Calculated properties

compound; symmetry; case; method; DOS at E_F [states/(eV atom)]
Cu; Fm-3m, No. 225; O atoms dispersed at random in the lattice interstices, N_defects/N_sites = 2.9/100; r2SCAN on PBEsol geometries; 0.28